Q: What does r2SCAN+rVV10 with independent particles and HSE06's gap, at long wavelengths give for AlSiTe3 in R-3 (gap: HSE06, wavelength: 589, thickness: 500)?
A: The zero-frequency IPA refractive index n(0) is 3.15 and the independent-particle birefringence Δn in the long-wavelength limit is 0.535.

Task: estimate the r2SCAN+rVV10 with independent particles and HSE06's gap, at long wavelengths result for Cs3Au3Sb2 in R-3m (gap: HSE06, wavelength: 589, thickness: 500).
Answer: zero-frequency IPA refractive index n(0) 2.83 and independent-particle birefringence Δn in the long-wavelength limit 0.026

Task: estimate the r2SCAN with independent particles and HSE06's gap, at long wavelengths result for MgZrN2 in I4_1/amd (gap: HSE06, wavelength: 589, thickness: 500).
Answer: zero-frequency IPA refractive index n(0) 2.71 and independent-particle birefringence Δn in the long-wavelength limit 0.045

Task: estimate the r2SCAN+U with independent particles and r2SCAN+U's gap, at long wavelengths result for Li2CrVO4 in C2/m (gap: own, wavelength: 589, thickness: 500).
Answer: zero-frequency IPA refractive index n(0) 2.25 and independent-particle birefringence Δn in the long-wavelength limit 0.428

Q: What does r2SCAN+rVV10 with independent particles and HSE06's gap, at long wavelengths give for KAg2BS3 in Pmmn (gap: HSE06, wavelength: 589, thickness: 500)?
A: The zero-frequency IPA refractive index n(0) is 2.28 and the independent-particle birefringence Δn in the long-wavelength limit is 0.322.

Q: What does r2SCAN+rVV10 with independent particles and G0W0's gap, at long wavelengths give for Si5As3H in C2/m (gap: G0W0, wavelength: 589, thickness: 500)?
A: The zero-frequency IPA refractive index n(0) is 2.97 and the independent-particle birefringence Δn in the long-wavelength limit is 0.284.